Computed values

DFT-HSE06 predicts that $\mathrm{C_{Mg}}$ in MgAl$_{2}$O$_{4}$ spinel (#227) (remark: the host's gap may be too narrow) has a transition level above valence band (+2/0) of 4.60 eV, a transition level below conduction band (+2/0) of 2.58 eV, a transition level above valence band (0/-1) of 5.29 eV, a transition level below conduction band (0/-1) of 1.89 eV, a transition level above valence band (-1/-2) of 5.67 eV and a transition level below conduction band (-1/-2) of 1.51 eV.